According to r2SCAN+rVV10, a Mo atom (bonded to 3 C, and to O and 3 Ru of the surface) of intact adsorbed Mo(C6H6)2 on O(2×2)/Ru(0001) surface with hcp-site O at 1/4 ML coverage (adsorbate coverage of 0.99 per nm²) (remark: partly dissociated, with a bond stretched by over 18%; at best metastable, as a reacted form is lower; a bond of the surface opens) has a shortest Mo–C bond of 2.20 Å, a longest Mo–C bond of 2.54 Å, a molybdenum–oxygen bond distance to the surface of 1.96 Å, a distance from Mo to the nearest surface Ru atom of 2.26 Å, a maximum bond length r_max(Mo–Ru_surf) of 2.90 Å and a height h above the top non-H atom of the adsorbate-free slab of 0.8 Å.